Q: What does r²SCAN with a full core hole give for an O atom (neighbours Ga at 1.75 Å (which has 3 O), Ga at 1.90 Å (4 O), Zn at 1.96 Å (4 O); 2.95 Å from the defect) at an O vacancy (charge +2; the missing O was bonded to 2 In and 1 Ga; nearest metals In at 2.4 Å, Ga at 2.5 Å, In at 2.6 Å, Ga at 3.2 Å and In at 3.4 Å) in a-InGaZnO₄ (low density, 5.24 g/cc) (remark: such values missed their lab check; a learned potential made the glass)?
A: The ΔE_onset (O K-edge XAS, relative to the same atom without the defect) is -1.53 eV and the shift of the intensity-weighted mean energy of the O K-edge absorption vs. the same atom with the defect absent is 0.00 eV.

Q: What does LAK with a full core hole on r²SCAN geometries give for an O atom (of a hydroxyl; neighbours Zn at 2.06 Å (which has 4 O), In at 2.08 Å (5 O), Zn at 2.14 Å (5 O); H at 1.037 Å; 1.04 Å from the defect) at interstitial H (charge +1; as a hydroxyl; nearest metals In at 2.4 Å, Zn at 2.4 Å, Zn at 2.5 Å, Zn at 2.6 Å and Zn at 2.7 Å) in amorphous In-Ga-Zn oxide (In:Ga:Zn = 2:1:3) (remark: such values missed their lab check; a learned potential made the glass)?
A: The ΔE_onset (O K-edge XAS, relative to the same atom without the defect) is 1.22 eV and the shift of the intensity-weighted mean energy of the O K-edge absorption vs. the same atom with the defect absent is 1.27 eV.

Q: What does r²SCAN with half a core hole give for an O atom (neighbours Ga at 1.82 Å (which has 4 O), In at 2.13 Å (6 O), In at 2.19 Å (6 O); 3.36 Å from the defect) at an O vacancy (charge +2; the missing O was bonded to 1 In and 2 Ga; nearest metals In at 2.3 Å, Ga at 2.3 Å, Ga at 2.4 Å, In at 2.9 Å and In at 3.4 Å) in amorphous indium gallium zinc oxide with an atomic ratio of In:Ga:Zn = 3:2:1 (remark: such values missed their lab check; a learned potential made the glass; includes a lasting rearrangement of the glass)?
A: The ΔE_onset (O K-edge XAS, relative to the same atom without the defect) is -0.58 eV and the shift of the intensity-weighted mean energy of the O K-edge absorption vs. the same atom with the defect absent is 0.07 eV.

Q: What does r²SCAN with half a core hole give for an O atom (neighbours Ga at 1.86 Å (which has 5 O), Ga at 2.05 Å (5 O), In at 2.13 Å (5 O); 1.92 Å from the defect) at an O vacancy (charge +2; the missing O was bonded to 3 Ga; nearest metals Ga at 1.8 Å, Ga at 2.1 Å, Ga at 2.3 Å, In at 2.8 Å and Ga at 3.3 Å) in amorphous indium gallium zinc oxide with an atomic ratio of In:Ga:Zn = 1:4:1 (remark: such values missed their lab check; a learned potential made the glass; includes a lasting rearrangement of the glass)?
A: The ΔE_onset (O K-edge XAS, relative to the same atom without the defect) is 0.30 eV and the shift of the intensity-weighted mean energy of the O K-edge absorption vs. the same atom with the defect absent is 0.25 eV.